Relaxed structures from a DFT study of these cases:
- the reaction LaI2* + Cl* + HI(g) → LaI3* + HCl(g) at a top La atom (originally bonded to 8 Cl) on LaCl3(10-10)
- the reaction LaI3* → La vacancy + LaI3(g) at a top La atom (originally bonded to 8 Cl) on LaCl3(10-10)
- the reaction La* + 3 Cl* → La vacancy + LaCl3(g) at a top La atom (originally bonded to 8 Cl) on LaCl3(10-10)
- the reaction La* + 3 Cl* + 3 HI(g) → La vacancy + LaI3(g) + 3 HCl(g) at a top La atom (originally bonded to 8 Cl) on LaCl3(10-10)
- the etch reaction LaCl3(s) + 3 HI(g) → LaI3(g) + 3 HCl(g) of bulk LaCl3 (P63/m)
- a top La atom (originally bonded to 8 Cl) carrying 2 I (the surface has 2 Cl fewer) on LaCl3(10-10)
- a top La atom (originally bonded to 8 Cl) carrying 3 I (the surface has 3 Cl fewer) on LaCl3(10-10)

They can include metastable forms and reference structures, such as a clean host or a free molecule. Learned potentials proposed many of the starting structures, and made any amorphous part.

A slab (Cl69I3La24), relaxed in r2SCAN+rVV10 with the first 24 atoms held:
96
Lattice="14.9225 0 0 7.4612 13.1115 0 0 0 32.5" pbc="T T F"
Cl 4.605 1.092 6.001
Cl 12.065 1.092 6
Cl 4.604 5.463 6
Cl 12.065 5.463 6
Cl 12.065 9.834 6
Cl 19.526 9.833 6.001
Cl 1.692 1.092 7.381
Cl 9.152 1.092 7.381
Cl 9.153 5.463 7.381
Cl 16.614 5.463 7.381
Cl 9.153 9.833 7.381
Cl 16.614 9.833 7.381
La 3.735 3.277 7.649
La 11.196 3.277 7.649
La 11.196 7.648 7.649
La 18.657 7.647 7.649
La 11.196 12.018 7.649
La 18.657 12.018 7.649
Cl 6.613 3.278 7.957
Cl 14.074 3.277 7.956
Cl 6.613 7.648 7.957
Cl 14.074 7.648 7.956
Cl 14.074 12.018 7.957
Cl 21.535 12.018 7.956
Cl 4.501 1.092 9.485
Cl 11.957 1.089 9.482
Cl 4.498 5.462 9.487
Cl 11.958 5.462 9.486
Cl 11.961 9.835 9.485
Cl 19.418 9.834 9.483
La 7.435 1.092 9.772
La 14.885 1.088 9.771
La 7.427 5.466 9.769
La 14.886 5.457 9.766
La 7.425 9.838 9.77
La 14.894 9.836 9.769
Cl 1.931 3.274 9.967
Cl 9.398 3.279 9.969
Cl 16.856 7.645 9.969
Cl 9.393 7.651 9.968
Cl 9.396 12.02 9.97
Cl 16.861 12.019 9.967
Cl 6.294 3.275 11.381
Cl 13.73 3.26 11.39
Cl 6.277 7.661 11.389
Cl 13.747 7.651 11.374
Cl 13.761 12.023 11.387
Cl 21.208 12.018 11.399
Cl 1.162 1.097 12.468
Cl 8.661 1.088 12.482
Cl 16.089 5.446 12.456
Cl 8.642 5.468 12.462
Cl 8.631 9.835 12.462
Cl 16.115 9.841 12.47
Cl 5.534 1.095 13.871
Cl 5.526 5.464 13.871
Cl 12.976 5.462 13.867
Cl 12.993 9.84 13.863
Cl 12.982 1.04 13.979
Cl 20.452 9.875 13.976
La 7.493 3.292 14.078
La 14.928 3.273 14.089
La 14.95 7.632 14.059
La 7.484 7.654 14.08
La 7.53 12.019 14.095
La 14.965 12.017 14.092
Cl 2.969 3.281 14.348
Cl 10.44 7.661 14.343
Cl 17.88 7.62 14.369
Cl 10.442 12.03 14.351
Cl 10.408 3.296 14.457
Cl 17.883 11.999 14.532
Cl 0.892 1.146 15.874
Cl 8.265 1.125 15.886
Cl 15.752 5.44 15.883
Cl 8.304 5.505 15.883
Cl 8.363 9.787 15.865
Cl 15.724 9.771 15.876
La 3.75 1.103 16.194
La 3.72 5.426 16.196
La 11.193 5.545 16.208
La 11.215 9.849 16.191
La 11.124 1.131 16.304
La 18.579 9.722 16.291
Cl 5.779 3.292 16.472
Cl 13.172 3.304 16.492
Cl 5.744 7.617 16.496
Cl 13.238 7.651 16.466
Cl 13.247 12.021 16.477
I 20.876 11.999 17.053
Cl 10.307 12.032 17.822
Cl 2.865 3.26 17.856
Cl 17.722 7.54 17.89
Cl 10.329 7.712 17.86
I 10.162 3.382 18.405
I 17.377 11.969 18.353

A slab (Cl69I3La24), relaxed in r2SCAN+rVV10 with the first 24 atoms held:
96
Lattice="14.9225 0 0 7.4612 13.1115 0 0 0 32.5" pbc="T T F"
Cl 4.605 1.092 6.001
Cl 12.065 1.092 6
Cl 4.604 5.463 6
Cl 12.065 5.463 6
Cl 12.065 9.834 6
Cl 19.526 9.833 6.001
Cl 1.692 1.092 7.381
Cl 9.152 1.092 7.381
Cl 9.153 5.463 7.381
Cl 16.614 5.463 7.381
Cl 9.153 9.833 7.381
Cl 16.614 9.833 7.381
La 3.735 3.277 7.649
La 11.196 3.277 7.649
La 11.196 7.648 7.649
La 18.657 7.647 7.649
La 11.196 12.018 7.649
La 18.657 12.018 7.649
Cl 6.613 3.278 7.957
Cl 14.074 3.277 7.956
Cl 6.613 7.648 7.957
Cl 14.074 7.648 7.956
Cl 14.074 12.018 7.957
Cl 21.535 12.018 7.956
Cl 4.502 1.091 9.485
Cl 11.958 1.093 9.483
Cl 4.499 5.463 9.487
Cl 11.958 5.459 9.486
Cl 11.961 9.833 9.487
Cl 19.419 9.837 9.485
La 7.435 1.09 9.769
La 14.886 1.092 9.774
La 7.428 5.467 9.766
La 14.886 5.453 9.769
La 7.424 9.842 9.769
La 14.892 9.831 9.769
Cl 1.934 3.274 9.967
Cl 9.397 3.279 9.966
Cl 16.855 7.645 9.967
Cl 9.393 7.653 9.965
Cl 9.395 12.02 9.968
Cl 16.86 12.016 9.964
Cl 6.297 3.275 11.378
Cl 13.75 3.261 11.408
Cl 13.743 7.633 11.386
Cl 6.277 7.667 11.384
Cl 13.76 12.017 11.382
Cl 21.206 12.035 11.409
Cl 1.183 1.09 12.463
Cl 8.667 1.084 12.473
Cl 8.649 5.471 12.454
Cl 16.106 5.455 12.453
Cl 8.639 9.839 12.456
Cl 16.12 9.837 12.465
Cl 5.542 1.088 13.853
Cl 5.537 5.47 13.852
Cl 13.001 9.826 13.858
Cl 13.01 5.401 13.964
Cl 20.461 9.891 13.967
Cl 13.017 1.101 14.07
La 7.509 3.291 14.064
La 15.01 3.272 14.098
La 14.955 7.631 14.067
La 7.489 7.665 14.067
La 7.539 12.022 14.1
La 14.971 12.007 14.08
Cl 3.011 3.281 14.339
Cl 10.469 12.004 14.344
Cl 10.44 3.29 14.434
Cl 10.443 7.638 14.352
Cl 17.91 7.65 14.357
Cl 17.886 12.023 14.541
Cl 0.971 1.088 15.85
Cl 8.227 1.117 15.874
Cl 8.266 5.51 15.871
Cl 15.839 5.5 15.854
Cl 8.371 9.793 15.861
Cl 15.733 9.768 15.875
La 3.795 1.086 16.189
La 3.766 5.444 16.188
La 11.225 9.834 16.189
La 11.12 5.523 16.261
La 18.59 9.736 16.283
La 11.052 1.153 16.365
Cl 5.798 3.293 16.462
Cl 5.766 7.64 16.485
Cl 13.222 7.642 16.477
Cl 13.268 12 16.469
I 13.438 3.31 17.093
I 20.861 12.007 17.059
Cl 2.877 3.262 17.827
Cl 10.345 12.018 17.829
Cl 10.048 3.366 17.863
Cl 17.763 7.555 17.894
Cl 10.297 7.705 17.88
I 17.348 11.976 18.374

A slab (Cl69I3La24), relaxed in r2SCAN+rVV10 with the first 24 atoms held:
96
Lattice="14.9225 0 0 7.4612 13.1115 0 0 0 32.5" pbc="T T F"
Cl 4.605 1.092 6.001
Cl 12.065 1.092 6
Cl 4.604 5.463 6
Cl 12.065 5.463 6
Cl 12.065 9.834 6
Cl 19.526 9.833 6.001
Cl 1.692 1.092 7.381
Cl 9.152 1.092 7.381
Cl 9.153 5.463 7.381
Cl 16.614 5.463 7.381
Cl 9.153 9.833 7.381
Cl 16.614 9.833 7.381
La 3.735 3.277 7.649
La 11.196 3.277 7.649
La 11.196 7.648 7.649
La 18.657 7.647 7.649
La 11.196 12.018 7.649
La 18.657 12.018 7.649
Cl 6.613 3.278 7.957
Cl 14.074 3.277 7.956
Cl 6.613 7.648 7.957
Cl 14.074 7.648 7.956
Cl 14.074 12.018 7.957
Cl 21.535 12.018 7.956
Cl 4.5 1.092 9.484
Cl 11.957 1.092 9.479
Cl 4.498 5.459 9.484
Cl 11.956 5.464 9.483
Cl 11.96 9.836 9.484
Cl 19.417 9.831 9.483
La 7.432 1.092 9.787
La 14.887 1.092 9.761
La 7.43 5.455 9.773
La 14.887 5.467 9.763
La 7.426 9.829 9.763
La 14.891 9.841 9.772
Cl 1.932 3.28 9.967
Cl 9.398 3.267 9.981
Cl 9.396 7.641 9.969
Cl 16.857 7.655 9.97
Cl 9.393 12.016 9.967
Cl 16.859 12.029 9.98
Cl 6.288 3.266 11.392
Cl 13.73 3.28 11.368
Cl 6.286 7.634 11.373
Cl 13.747 7.661 11.373
Cl 13.749 12.03 11.392
Cl 21.191 12.016 11.368
Cl 1.152 1.092 12.447
Cl 8.643 5.441 12.486
Cl 16.079 5.472 12.454
Cl 8.618 9.823 12.454
Cl 16.103 9.855 12.486
Cl 8.625 1.092 12.563
Cl 5.511 1.092 13.935
Cl 12.964 1.092 13.884
Cl 5.502 5.469 13.864
Cl 12.956 5.478 13.863
Cl 12.962 9.827 13.863
Cl 20.418 9.818 13.864
La 7.463 3.306 14.119
La 14.93 3.286 14.051
La 7.469 7.638 14.078
La 14.93 7.658 14.078
La 7.469 12.01 14.051
La 14.924 11.99 14.118
Cl 2.922 3.269 14.344
Cl 10.383 12.028 14.344
Cl 17.859 7.635 14.354
Cl 10.397 7.661 14.353
Cl 10.403 3.246 14.558
Cl 17.866 12.049 14.558
Cl 0.799 1.093 15.865
Cl 8.297 5.476 15.922
Cl 15.723 5.478 15.872
Cl 8.261 9.818 15.872
Cl 15.758 9.819 15.922
La 3.652 1.092 16.213
La 3.659 5.456 16.191
La 11.197 5.537 16.226
La 11.12 9.839 16.191
La 18.659 9.758 16.226
La 11.386 1.092 16.355
I 8.2 1.091 16.451
Cl 13.273 3.329 16.46
Cl 5.651 3.368 16.477
Cl 5.744 7.615 16.474
Cl 13.206 7.68 16.473
Cl 13.112 11.927 16.477
Cl 20.734 11.968 16.46
Cl 2.745 3.259 17.832
Cl 10.206 12.036 17.832
Cl 17.739 7.596 17.862
Cl 10.278 7.7 17.862
I 10.483 3.422 18.538
I 17.944 11.874 18.539

A slab (Cl69I3La24), relaxed in r2SCAN+rVV10 with the first 24 atoms held:
96
Lattice="14.9225 0 0 7.4612 13.1115 0 0 0 32.5" pbc="T T F"
Cl 4.605 1.092 6.001
Cl 12.065 1.092 6
Cl 4.604 5.463 6
Cl 12.065 5.463 6
Cl 12.065 9.834 6
Cl 19.526 9.833 6.001
Cl 1.692 1.092 7.381
Cl 9.152 1.092 7.381
Cl 9.153 5.463 7.381
Cl 16.614 5.463 7.381
Cl 9.153 9.833 7.381
Cl 16.614 9.833 7.381
La 3.735 3.277 7.649
La 11.196 3.277 7.649
La 11.196 7.648 7.649
La 18.657 7.647 7.649
La 11.196 12.018 7.649
La 18.657 12.018 7.649
Cl 6.613 3.278 7.957
Cl 14.074 3.277 7.956
Cl 6.613 7.648 7.957
Cl 14.074 7.648 7.956
Cl 14.074 12.018 7.957
Cl 21.535 12.018 7.956
Cl 4.492 1.097 9.485
Cl 11.966 1.088 9.494
Cl 4.5 5.47 9.482
Cl 11.96 5.455 9.481
Cl 11.952 9.831 9.485
Cl 19.428 9.836 9.496
La 7.414 1.103 9.76
La 14.897 1.095 9.779
La 7.434 5.462 9.773
La 14.892 5.461 9.77
La 7.437 9.831 9.777
La 14.872 9.824 9.756
Cl 1.942 3.279 9.966
Cl 9.397 3.276 9.958
Cl 9.405 7.646 9.967
Cl 16.855 7.648 9.958
Cl 9.398 12.02 9.966
Cl 16.843 12.019 9.974
Cl 6.282 3.308 11.389
Cl 13.782 3.284 11.399
Cl 6.33 7.637 11.4
Cl 13.734 7.618 11.383
Cl 13.719 12.023 11.377
Cl 21.234 12.018 11.424
Cl 8.575 1.149 12.436
Cl 16.025 9.781 12.425
Cl 1.232 1.094 12.473
Cl 8.699 5.439 12.472
Cl 16.144 5.475 12.465
Cl 8.7 9.839 12.469
Cl 5.53 1.121 13.907
Cl 13.13 1.179 13.94
Cl 5.592 5.463 13.909
Cl 13.04 5.463 13.907
Cl 5.678 9.736 13.938
Cl 12.987 9.816 13.901
I 18.086 12.002 14.001
La 7.536 3.282 14.106
La 15.039 3.305 14.103
La 7.595 7.622 14.096
La 14.99 7.643 14.086
La 7.564 12.02 14.105
La 14.883 12.019 14.065
Cl 3.027 3.284 14.389
Cl 17.945 7.628 14.373
Cl 10.498 7.661 14.388
Cl 10.476 12.031 14.403
Cl 10.477 3.287 14.467
Cl 0.909 1.105 15.93
Cl 8.38 1.068 15.864
Cl 8.38 5.474 15.915
Cl 15.827 5.472 15.914
Cl 8.377 9.832 15.924
Cl 15.835 9.828 15.854
La 3.789 5.44 16.226
La 11.263 5.533 16.242
La 18.749 9.713 16.248
La 11.235 9.854 16.249
La 3.772 1.1 16.251
La 11.302 1.139 16.268
Cl 5.835 3.271 16.513
Cl 13.275 3.331 16.527
Cl 5.847 7.589 16.53
Cl 13.293 7.673 16.508
Cl 13.279 12.022 16.509
Cl 20.743 12.005 16.49
Cl 2.905 3.28 17.886
Cl 17.815 7.581 17.886
Cl 10.367 7.693 17.892
Cl 10.364 12.034 17.895
I 17.716 11.968 18.327
I 10.253 3.333 18.405
